Simulation summary

formula & symmetry & case & functional & remark & result \\
\hline
rhombohedral antimony tritelluride & R$\bar{3}$m & gold on the antimony site (AuSb), chemical potentials referenced to the elemental phases & r2SCAN+rVV10 with HSE06 band edges & an unsure finite-size correction; not checked against measurements & defect formation energy at mid-gap 0.14 eV; equilibrium charge state for a mid-gap Fermi level -2 e \\
cubic ordered Mg$_{0.125}$Zn$_{0.875}$Se & F$\bar{4}$3m & antimony on the selenium site (SbSe), ordered alloy, 16e site, 4 Zn neighbours at a mean 2.47 Å, pure elements as reservoirs & rev-vdW-DF2 with HSE06 band edges & not checked against measurements & defect formation energy at mid-gap 2.53 eV; equilibrium charge state for a mid-gap Fermi level -1 e \\
GaAlSb2 & P-4m2 & Ba on Ga's site, an ordered alloy, with the pure elements as reservoirs & rev-vdW-DF2 with HSE06 band edges & not converged with the cell's size; not checked against measurements & defect formation energy at mid-gap 0.59 eV; equilibrium charge state for a mid-gap Fermi level -1 e \\
rhombohedral ordered PbZr$_{0.5}$Ti$_{0.5}$O$_3$ & R3m & lithium on the zirconium site (LiZr), chemical potentials referenced to the elemental phases & HSE06 & a hybrid suits this metal reservoir poorly; not checked against measurements & defect formation energy at mid-gap 5.24 eV; equilibrium charge state for a mid-gap Fermi level -3 e; E$_f$(q = +1, E$_F$ = E$_{VBM}$) 8.33 eV; E$_f$(q = 0, E$_F$ = E$_{VBM}$) 8.75 eV; E$_f$(q = -3, E$_F$ = E$_{VBM}$) 11.11 eV \\
orthorhombic Sb2Se3 & Pnma & P on Se's site, on the 4c site with 3 Sb neighbours at a mean 2.87 Å, with the pure elements as reservoirs & r2SCAN+rVV10 with HSE06 band edges & not checked against measurements & defect formation energy at mid-gap 1.16 eV; equilibrium charge state for a mid-gap Fermi level -1 e \\
ordered inverse spinel zinc orthostannate & P4$_1$22 & hydrogen at an interstitial site (H$_\text{i}$), chemical potentials referenced to the elemental phases & rev-vdW-DF2 with HSE06 band edges & a lower state may be missing; not checked against measurements & defect formation energy at mid-gap -0.74 eV; equilibrium charge state for a mid-gap Fermi level 1 e \\
alpha-bismuth triselenide & - & magnesium on the bismuth site (MgBi), chemical potentials referenced to the elemental phases & rev-vdW-DF2 with HSE06 band edges & not checked against measurements & defect formation energy at mid-gap -1.34 eV; equilibrium charge state for a mid-gap Fermi level -1 e \\
ordered Hf$_{0.5}$Zr$_{0.5}$O$_2$ & Cmmm & cobalt on the hafnium site (CoHf), chemical potentials referenced to the elemental phases & rev-vdW-DF2 with HSE06 band edges & not checked against measurements & defect formation energy at mid-gap 8.38 eV; equilibrium charge state for a mid-gap Fermi level -2 e \\
CaF2 & Fm-3m & Se on F's site, with the pure elements as reservoirs & r2SCAN with HSE06 band edges & not checked against measurements & defect formation energy at mid-gap 8.29 eV; equilibrium charge state for a mid-gap Fermi level 0.00 e \\
B4C & Cm & interstitial Au, with the pure elements as reservoirs & rev-vdW-DF2 with HSE06 band edges & a lower state may be missing; not checked against measurements & defect formation energy at mid-gap 8.40 eV; equilibrium charge state for a mid-gap Fermi level 1 e \\
tetragonal ordered In$_{0.5}$Al$_{0.5}$P & P$\bar{4}$m2 & ruthenium on the indium site (RuIn), chemical potentials referenced to the elemental phases & HSE06 & a hybrid suits this metal reservoir poorly; not checked against measurements & defect formation energy at mid-gap 1.64 eV; equilibrium charge state for a mid-gap Fermi level 0.00 e; E$_f$(q = +1, E$_F$ = E$_{VBM}$) 0.83 eV; E$_f$(q = 0, E$_F$ = E$_{VBM}$) 1.64 eV; E$_f$(q = -1, E$_F$ = E$_{VBM}$) 3.07 eV; E$_f$(q = -2, E$_F$ = E$_{VBM}$) 5.11 eV \\
ferroelectric SBT & - & erbium on the tantalum site (ErTa), chemical potentials referenced to the elemental phases & HSE06 & a hybrid suits this metal reservoir poorly; the guest's 4f shell is frozen; not checked against measurements & defect formation energy at mid-gap 2.10 eV; equilibrium charge state for a mid-gap Fermi level -2 e; E$_f$(q = 0, E$_F$ = E$_{VBM}$) 3.58 eV; E$_f$(q = -2, E$_F$ = E$_{VBM}$) 5.86 eV \\
orthorhombic lead zirconium oxide & Pbam & sodium at an interstitial site (Na$_\text{i}$), chemical potentials referenced to the elemental phases & rev-vdW-DF2 with HSE06 band edges & a lower state may be missing; not checked against measurements & defect formation energy at mid-gap 0.28 eV; equilibrium charge state for a mid-gap Fermi level 1 e \\
InAl3As4 & P-43m & Sc on Al's site, an ordered alloy, with the pure elements as reservoirs & r2SCAN with HSE06 band edges & not checked against measurements & defect formation energy at mid-gap -0.61 eV; equilibrium charge state for a mid-gap Fermi level 0.00 e \\
cubic lanthanum(III) oxide & Ia$\bar{3}$ & silver at an interstitial site (Ag$_\text{i}$), chemical potentials referenced to the elemental phases & HSE06 & a lower state may be missing; not checked against measurements & defect formation energy at mid-gap 2.41 eV; equilibrium charge state for a mid-gap Fermi level 1 e; E$_f$(q = +3, E$_F$ = E$_{VBM}$) -1.41 eV; E$_f$(q = +2, E$_F$ = E$_{VBM}$) -0.77 eV; E$_f$(q = +1, E$_F$ = E$_{VBM}$) -0.06 eV; E$_f$(q = -1, E$_F$ = E$_{VBM}$) 8.04 eV \\
cubic ordered In$_{0.25}$Al$_{0.75}$P & P$\bar{4}$3m & iron at an interstitial site (Fe$_\text{i}$), chemically ordered alloy, elemental reservoirs (Δμ$_i$ = 0 for all species) & rev-vdW-DF2 with HSE06 band edges & a lower state may be missing; not checked against measurements & defect formation energy at mid-gap 2.15 eV; equilibrium charge state for a mid-gap Fermi level 1 e \\